Task: estimate the r2SCAN+rVV10 result for C3H3O3N3 (C2/c, No. 15).
Answer: density 1.88 g/cm³, energy above competing phases -12 meV/atom and cohesive energy 5.13 eV/atom

Q: What does r2SCAN give for Be27S26 (F-43m, No. 216)?
A: The density is 2.33 g/cm³, the energy above competing phases is 55 meV/atom and the cohesive energy is 4.53 eV/atom.

Q: What does r2SCAN give for Ba2Sc2O5 (Pbam)?
A: The density is 5.24 g/cm³, the energy above competing phases is 18 meV/atom and the cohesive energy is 6.35 eV/atom.

Q: What does r2SCAN give for CuFe6Cr2Te6 (P-1)?
A: The density is 6.85 g/cm³, the energy above competing phases is 153 meV/atom, the cohesive energy is 3.57 eV/atom and the states at Fermi level is 0.31 per eV per atom.

When V2O5 (Pmmn) is measured, the density is 3.35 g/cm³ (298 K) and the cohesive energy is 5.56 eV per atom.
Task: estimate the r2SCAN+rVV10 result for β-V2O5 (P21/m).
Answer: density 3.87 g/cm³, energy above competing phases 16 meV/atom and cohesive energy 5.94 eV/atom

Task: estimate the r2SCAN result for Ni2ThY2 (C2/m, No. 12).
Answer: density 7.47 g/cm³, energy above competing phases 4 meV/atom, cohesive energy 5.02 eV/atom and states at Fermi level 0.74 per eV per atom

Q: What does r2SCAN give for Hf7N14Sc6Sr (R-3, No. 148)?
A: The density is 9.01 g/cm³, the energy above competing phases is 48 meV/atom, the cohesive energy is 6.90 eV/atom and the states at Fermi level is 0.21 per eV per atom.

Task: estimate the r2SCAN result for CsMgSb (P4/nmm).
Answer: density 4.21 g/cm³, energy above competing phases -106 meV/atom and cohesive energy 2.39 eV/atom

Q: What does r2SCAN give for Hf2SbN2 (C2/m)?
A: The density is 8.74 g/cm³, the energy above competing phases is 102 meV/atom, the cohesive energy is 6.40 eV/atom and the states at Fermi level is 0.16 per eV per atom.

Task: estimate the r2SCAN result for Rh4As3Se5 (R3).
Answer: density 7.96 g/cm³, energy above competing phases 30 meV/atom, cohesive energy 4.19 eV/atom and states at Fermi level 0.40 per eV per atom

Q: What does r2SCAN+rVV10 give for In6IrO12 (R-3, No. 148)?
A: The density is 7.73 g/cm³, the energy above competing phases is 17 meV/atom and the cohesive energy is 4.68 eV/atom.

Q: What does PBEsol give for B12V5 (P6/mmm, No. 191)?
A: The density is 4.95 g/cm³, the energy above competing phases is 39 meV/atom and the states at Fermi level is 0.39 per eV per atom.

Q: What does r2SCAN+rVV10 give for Cd16S15 (I-43m)?
A: The density is 4.99 g/cm³, the energy above competing phases is 39 meV/atom and the cohesive energy is 2.90 eV/atom.

Task: estimate the r2SCAN result for AlCo4Fe (C2/m, No. 12).
Answer: density 7.74 g/cm³, energy above competing phases 57 meV/atom, cohesive energy 4.72 eV/atom and states at Fermi level 0.73 per eV per atom

Task: estimate the r2SCAN+rVV10 result for BiKNaS2 (P-1, No. 2).
Answer: density 3.89 g/cm³, energy above competing phases 97 meV/atom and cohesive energy 3.08 eV/atom

Q: What does r2SCAN+rVV10 give for K3LuF6 (Ia-3)?
A: The density is 3.52 g/cm³, the energy above competing phases is 56 meV/atom and the cohesive energy is 4.83 eV/atom.

Task: estimate the r2SCAN+D4 result for Au5Bi2Sb4 (P-3m1).
Answer: density 11.58 g/cm³, energy above competing phases 46 meV/atom and states at Fermi level 0.40 per eV per atom

Task: estimate the r2SCAN result for Cs6Ge8K6O45Si4Ta6 (P1, No. 1).
Answer: density 4.94 g/cm³, energy above competing phases 47 meV/atom and cohesive energy 5.59 eV/atom

Q: What does r2SCAN give for Al2Ga4Mg3Te12 (P1, No. 1)?
A: The density is 4.40 g/cm³, the energy above competing phases is 13 meV/atom and the cohesive energy is 3.05 eV/atom.

Q: What does r2SCAN give for Au2Mn2OS3 (P3m1, No. 156)?
A: The density is 7.24 g/cm³, the energy above competing phases is 127 meV/atom, the cohesive energy is 3.86 eV/atom and the states at Fermi level is 0.29 per eV per atom.

Q: What does r2SCAN give for BaCo8Mn3Sn5 (P4/mmm, No. 123)?
A: The density is 8.24 g/cm³, the energy above competing phases is 117 meV/atom, the cohesive energy is 3.97 eV/atom and the states at Fermi level is 0.52 per eV per atom.

Q: What does r2SCAN give for As2In5Mg2P8Si2Tl (P-42_1m, No. 113)?
A: The density is 4.37 g/cm³, the energy above competing phases is 31 meV/atom and the cohesive energy is 3.36 eV/atom.

Q: What does r2SCAN give for NbPdTa10 (P4/mmm, No. 123)?
A: The density is 15.71 g/cm³, the energy above competing phases is 11 meV/atom, the cohesive energy is 7.57 eV/atom and the states at Fermi level is 0.92 per eV per atom.

Task: estimate the r2SCAN result for La17ScSi18Zn18 (P-6m2, No. 187).
Answer: density 5.63 g/cm³, energy above competing phases 18 meV/atom, cohesive energy 4.06 eV/atom and states at Fermi level 0.52 per eV per atom